Simulation summary

HSEsol predicts that a (010)-oriented surface of Al2In3P3Sb2 [Cm, #8] (6.3 Å film) (remark: doubtful: it includes the strain energy of another functional's geometry) has a surface energy per unit area of 0.71 J m-2.
DFT (PBEsol) predicts that a (110)-oriented surface of ferroelectric orthorhombic HfO2 (7.2 Å film) has a surface energy per unit area of 1.58 J m-2.
r2SCAN+rVV10 predicts that a (110)-oriented surface of AlMnCrTi [F-43m, #216] (8.4 Å film) (remark: doubtful: it includes the strain energy of another functional's geometry) has a surface energy per unit area of 2.22 J m-2.
HSE06 hybrid DFT predicts that the (110) surface of Ti2NbCN2 [I4mm] (4.3 Å film) (remark: doubtful: it includes the strain energy of another functional's geometry) has a surface energy per unit area of 1.54 J m-2.
MS-B86bl predicts that a (100)-oriented surface of CuIr [C2/m, #12] (10.7 Å film) (remark: doubtful: it includes the strain energy of another functional's geometry) has a surface energy per unit area of 1.93 J m-2.
SOGGA predicts that a (100)-oriented surface of V3SrO8 [C2/m, #12] (12.9 Å film) (remark: doubtful: it includes the strain energy of another functional's geometry) has a surface energy per unit area of 1.08 J m-2.
PET-MAD-S 1.6 (machine-learned potential) predicts that the (100) surface of Y2Al3Si2 [C2/m] (19.8 Å film) has a surface energy per unit area of 1.22 J m-2.
PET-OMat-S (machine-learned potential) predicts that a (010)-oriented surface of LiCs2Sb [Cmcm, #63] (8.7 Å film) has a surface energy per unit area of 0.21 J m-2.
DFT (PBEsol) gives the (110) surface of MgAuIn [F-43m] (6.8 Å film) a surface energy per unit area of 0.91 J m-2.
r2SCAN meta-GGA gives the (001) surface of W2Cr [Cmcm] (4.3 Å film) a surface energy per unit area of 3.26 J m-2.
PET-OMat-S (machine-learned potential) predicts that a (100)-oriented surface of HfCa2O4 [Pbam, #55] (11.4 Å film) has a surface energy per unit area of 1.31 J m-2.
PET-MAD-S 1.6 (machine-learned potential) predicts that the (100) surface of Bi3Sb2Te2 [C2/m] (14.4 Å film) has a surface energy per unit area of 0.14 J m-2.
HSE06 hybrid DFT gives the (001) surface of NaCdAs [Pnma] (8.0 Å film) (remark: doubtful: it includes the strain energy of another functional's geometry) a surface energy per unit area of 0.46 J m-2.
SevenNet-0 (machine-learned potential) predicts that a (100)-oriented surface of AlCo2Ta2 [P4/mbm, #127] (6.8 Å film) has a surface energy per unit area of 2.15 J m-2.
HISS gives the (110) surface of Ti2NiAu [P4mm] (11.1 Å film) (remark: doubtful: it includes the strain energy of another functional's geometry) a surface energy per unit area of 1.71 J m-2.
BEEF-vdW gives a (11-20)-oriented surface of Cu2AgRu [P3m1, #156] (4.0 Å film) (remark: doubtful: it includes the strain energy of another functional's geometry) a surface energy per unit area of 1.40 J m-2.
r2SCAN meta-GGA predicts that the (101) surface of Nb4BSi [P4/mcc] (3.8 Å film) has a surface energy per unit area of 2.61 J m-2.
r2SCAN meta-GGA predicts that the (10-10) surface of Ba2TiMnSe6 [P-3m1] (12.0 Å film) (remark: not the ground state; doubtful: it includes the strain energy of another functional's geometry) has a surface energy per unit area of 0.25 J m-2.
r2SCAN meta-GGA predicts that a (111)-oriented surface of Te [Pm-3m, #221] (10.9 Å film) (remark: doubtful: the cells may differ in a second way, such as a distortion that only some of them made, so their differences needn't come from the stated change) has a surface energy per unit area of 0.20 J m-2.
DFT (PBEsol) gives a (100)-oriented surface of AlHf8 [I4/mmm, #139] (9.4 Å film) a surface energy per unit area of 2.09 J m-2.
PET-OMAD-S (machine-learned potential) predicts that the (311) surface of Pd3Cu [Pm-3m] (11.5 Å film) has a surface energy per unit area of 1.81 J m-2.
MACE-MPA-0 (machine-learned potential) gives a (110)-oriented surface of Ga2CuPd3 [P4/mmm, #123] (8.9 Å film) a surface energy per unit area of 0.87 J m-2.
r2SCAN meta-GGA predicts that the (110) surface of MgRh5Zn4 [P4/mmm] (6.4 Å film) has a surface energy per unit area of 1.86 J m-2.
r2SCAN meta-GGA gives the (110) surface of Hf3TiIn [Cmcm] (8.1 Å film) a surface energy per unit area of 1.86 J m-2.